DFT results

formula & system & method & remark & result \\
\hline
methylated amorphous SiO2 (a model of SiOCH), with 2.8 Si-CH3 and 1.4 OH per nm² & reaction C2H3O2* + H2 → AcOH + H* at a full inhibitor layer of acetic acid (bound by AcOH + OH* → C2H3O2* + H2O; 0.7 per nm²), 1.45 nm² cell, gas at 10 Pa & transition-state theory on r2SCAN+rVV10 & this method missed its lab check on layers' densities and losses; one patch of a glass that a learned potential made; the slab may have a lower form & log10 of the desorption rate constant of the gaseous product in s⁻¹ at 250 °C 12.7; log10 of the reactive uptake coefficient at 250 °C -17.4 \\
amorphous Si$_3$N$_4$ with 4.3×10¹⁴ cm⁻² NH$_2$ and 4.3×10¹⁴ cm⁻² NH & reaction [CHO2]* + Mo(CO)6 → [CHO2]Mo(CO)5* + CO at a full inhibitor layer of HCOOH (bound by HCOOH + NH2* → CHO2* + NH3; 4.3 per nm²), less one molecule per cell,, 1.16 nm² cell, gas at 10 Pa & transition-state theory on r2SCAN+rVV10 & not checked against measurements; its edge-sharing tetrahedra may be unusually reactive; one patch of a glass that a learned potential made; the slab has a lower form; with estimated vibrations & log10 of the desorption rate constant of the gaseous product in s⁻¹ at 250 °C 12.9; log10 of the reactive uptake coefficient at 250 °C -9.9 \\
amorphous Al2O3 with 7.2 OH per nm² & reaction C3H9OSi* + H* → C3H10OSi at a full inhibitor layer of chlorotrimethylsilane (bound by SiMe3Cl + H* → SiC3H9* + HCl; 2.7 per nm²), 1.11 nm² cell & transition-state theory on r2SCAN+rVV10 & this method missed its lab check on layers' densities and losses; one patch of a glass that a learned potential made; the slab has a lower form & log10 of the desorption rate constant of the gaseous product in s⁻¹ at 250 °C 9.6 \\
Ge(100)-(2×1), with one H on each dimer atom & reaction Ge-H* + GeH4 → Ge-GeH3* + H2, 1.28 nm² cell, gas at 10 Pa & transition-state theory on ωB97M-V//r2SCAN+rVV10 & not checked against measurements; other bonds change too & log10 of the desorption rate constant of the gaseous product in s⁻¹ at 250 °C 12.1 \\
silicon (100) surface, 2×1 dimer reconstruction, with one chlorine atom on each dimer atom & reaction Cl* + SiHCl3 → H* + SiCl4, 1.18 nm² cell, gas at 10 Pa & transition-state theory on HSE06-D3(BJ)//r2SCAN+rVV10 & not checked against measurements & log10 of the desorption rate constant of the gaseous product in s⁻¹ at 250 °C 12.6 \\
a-Ta$_2$O$_5$ slab with 4.7 surface OH per nm² & reaction [C4H9S]* + MoO2Cl2 → Cl* + [C4H9S]MoO2Cl at a full inhibitor layer of butanethiol (bound by BuSH + OH* → C4H9S* + H2O; 3.1 per nm²), less one molecule per cell,, 1.27 nm² cell, gas at 10 Pa & transition-state theory on r2SCAN+rVV10 & not checked against measurements; one patch of a glass that a learned potential made; the slab has a lower form; with estimated vibrations & log10 of the desorption rate constant of the gaseous product in s⁻¹ at 400 °C 11.8; log10 of the reactive uptake coefficient at 400 °C -1.4 \\
amorphous HfO2 with 6.7 OH per nm² & reaction C4H9S* + H* → BuSH at a full inhibitor layer of butanethiol (bound by BuSH + OH* → C4H9S* + H2O; 3.3 per nm²), 1.19 nm² cell & transition-state theory on r2SCAN+rVV10 & this method missed its lab check on layers' densities and losses; one patch of a glass that a learned potential made & log10 of the desorption rate constant of the gaseous product in s⁻¹ at 250 °C 5.1 \\
a-TiO$_2$ slab with 4.1 surface OH per nm² & reaction Mo(CO)6 → Mo(CO)5* + CO, 1.46 nm² cell, gas at 10 Pa & transition-state theory on optB88-vdW//r2SCAN+rVV10 & not checked against measurements; one patch of a glass that a learned potential made & log10 of the desorption rate constant of the gaseous product in s⁻¹ at 250 °C 12.9 \\
bare Ru(0001) surface & reaction C6H13S* → C6H12 + SH* at a full inhibitor layer of hexanethiol (bound by HexSH → C6H13S* + ½ H2; 5.7 per nm²), 1.57 nm² cell & transition-state theory on optB88-vdW//r2SCAN+rVV10 & r2SCAN+rVV10 missed its lab check on layers' densities and losses; other bonds change too; with estimated vibrations & log10 of the desorption rate constant of the gaseous product in s⁻¹ at 250 °C 10.9 \\